Calculated properties

transition-state theory on optB88-vdW//r2SCAN+rVV10 (no better than guessing on published processes) predicts that the initial uptake of bis(ethylcyclopentadienyl)ruthenium after the inhibitor butylphosphonic acid (100 Pa; a layer with a one-molecule gap in each cell wherever it stays, which leaves SiOCH with none) on bare TiN(100) versus methylated amorphous SiO2 (a model of SiOCH), with 2.8 Si-CH3 and 1.4 OH per nm² (precursor at 10 Pa) (remark: r2SCAN+rVV10 missed its lab check on sticking probabilities; first steps on ideal surfaces, not a film's selectivity; one patch of a glass that a learned potential made; the limits are for a further step that takes 1 s or no time; the slab may have a lower form; this approach missed its lab check on selectivity; uptake on SiOCH may be too high; uptake on TiN(100) may be too low) has a lower limit of log10 of the uptake rate on TiN(100) over that on SiOCH (150 °C) of -60.2 and a upper limit of log10 of the uptake rate on TiN(100) over that on SiOCH (150 °C) of -56.6.